{"formula": "I4/mmm Bi2O2Se(101) on Fm-3m MgSe(100)", "xc": "r²SCAN+rVV10 with HSE06 band edges", "conduction band offset E_c(Bi₂O₂Se) − E_c(MgSe) [eV]": -1.84}
{"formula": "Sr4SnP", "sg": "P4/mmm", "xc": "r2SCAN", "net magnetization [μB per atom]": 0.0}
{"formula": "CsMn(CN)₃", "sg": "Fm-3m", "case": "temp. 600 K", "xc": "r2SCAN", "median heat-carrier MFP [nm]": 3.5, "median phonon lifetime (heat-carrying modes) [ps]": 0.77}
{"formula": "Cs₃Rh₂O₄", "sg": "Cmcm", "xc": "r²SCAN + spin-orbit coupling", "MAE per unit volume [MJ/m³]": 0.44, "magnetocrystalline anisotropy energy [meV per magnetic atom]": 0.26}
{"formula": "NaAc₂OsO₆", "sg": "P2₁/c", "xc": "r2SCAN", "principal EFG component V_zz at the Os site [×10²¹ V/m²]": 2.09, "Os quadrupolar asymmetry parameter η_Q": 0.68, "magnitude of e²qQ/h at the Os site [MHz]": 43.5, "highest pure quadrupole resonance frequency of osmium [MHz]": 23.4}
{"formula": "VWAs₄", "sg": "Cm", "xc": "r²SCAN + spin-orbit coupling", "MAE per unit volume [MJ/m³]": 0.13, "magnetocrystalline anisotropy energy [meV per magnetic atom]": 0.082}
{"formula": "Ti₄Mn₃Ru", "sg": "Pmmm", "xc": "r2SCAN", "Curie point [K]": 784, "T_ord (mean field) [K]": 1090, "θ_CW [K]": 971, "magnon bandwidth [meV]": 754}
{"formula": "hexagonal iron germanide", "xc": "r²SCAN + spin-orbit coupling", "MAE per unit volume [MJ/m³]": -0.72, "magnetocrystalline anisotropy energy [meV per magnetic atom]": -0.13}
{"formula": "Ni₂Pd", "sg": "Pnma", "xc": "r²SCAN + spin-orbit coupling", "MAE per unit volume [MJ/m³]": 0.77, "magnetocrystalline anisotropy energy [meV per magnetic atom]": 0.088}
{"formula": "In2ThBr6", "sg": "C2/c", "case": "holes", "xc": "r²SCAN + spin-orbit coupling", "maximum PF/τ at 600 K [×10¹⁰ W/(m K² s)]": 14, "maximum PF/τ at 900 K [×10¹⁰ W/(m K² s)]": 16}
{"formula": "Zn₄InGaO₇", "sg": "P6₃/mmc", "case": "hole transport", "xc": "HSE06 + spin-orbit coupling", "thermoelectric power at 900 K and a carrier density of 1e+18 cm⁻³ [uV/K]": 785, "thermoelectric power at 900 K and a carrier density of 1e+19 cm⁻³ [uV/K]": 586, "thermoelectric power at 900 K and a carrier density of 1e+20 cm⁻³ [uV/K]": 388, "thermoelectric power at 900 K and a carrier density of 1e+21 cm⁻³ [uV/K]": 193}
{"formula": "CuB2S4O16", "sg": "P-1", "case": "at 300 K", "xc": "r2SCAN", "a-axis lattice thermal conductivity of a single 100 nm grain [W/(m·K)]": 0.99, "b-axis lattice thermal conductivity of a single 100 nm grain [W/(m·K)]": 2.5, "single-grain lattice thermal conductivity κ_l (c axis, 100 nm grain) [W/(m·K)]": 1.8}